Computed values

NbTiSi2 (No. 38)
functional: PBEsol
bulk modulus B0: 177 GPa